DFT-LDA predicts that Zn(Al) (site 2 of 3) in FeAl6 in Cmcm, #63 (substitution level 1/24) has a density of electronic states g(E) within roughly 0.4 eV on either side of the Fermi level of 0.324 states/eV per atom.
HSE06 hybrid DFT gives Y(La) in LaCu4In in F-43m, #216 (12.5% Y doping) a calculated highest occupied to lowest unoccupied eigenvalue gap of 0.089 eV.
DFT (PBEsol) gives Ag(Sn)[0] in Ag2CuSnSe4 in I-42m, #121 (32-atom supercell) a density of electronic states g(E) within roughly 0.4 eV on either side of the Fermi level of 0.535 states/eV per atom.
r2SCAN meta-GGA predicts that Cl(O) (site 3 of 4) in Ag2CuAsO4 in P1, #1 (substitution level 1/16) (remark: doubtful) has an energy of substitution of 0.92 eV.
r2SCAN meta-GGA predicts that a (11-20)-oriented surface of RuPtAl4 in R-3m, #166 (slab thickness = 8.3 Å) has a density of electronic states g(E) within roughly 0.2 eV on either side of the Fermi level of 0.372 states/eV per atom.
DFT-LDA gives TaVAl6 in P4/mmm a formation energy from the elements of -0.31 eV atom⁻¹.
DFT-LDA predicts that NbMoRuC in P-6m2, #187 has a density of electronic states g(E) within roughly 0.4 eV on either side of the Fermi level of 0.629 states/eV per atom.
EV93 gives Mg2Al3GaO8 in Cm, #8 a conduction-band effective mass of 0.36 m_e.
HSE06 hybrid DFT predicts that N(O) (5-fold site) in CaPdO3 in Cmcm, #63 (substitution level 1/30) has a calculated max. energy gap near EF of 2.522 eV, a calculated highest occupied to lowest unoccupied eigenvalue gap of 2.522 eV, a total magnetic moment per cell of 1 Bohr magnetons and a maximum spin magnetic moment on a single atom of 0.770 Bohr magnetons.
r2SCAN meta-GGA predicts that RbScO2 in I-42d, #122 has a conduction-band effective mass of 0.46 m_e.
r2SCAN+rVV10 gives Rh(S)[0] in PdRh2S4 in I4_1/amd, #141 (28-atom supercell) a density of electronic states g(E) within roughly 0.4 eV on either side of the Fermi level of 0.697 states/eV per atom.
r2SCAN meta-GGA gives a neutral Ni vacancy in VNiP in P-62m (27-atom cell) a density of electronic states g(E) within roughly 0.4 eV on either side of the Fermi level of 0.876 states/eV per atom.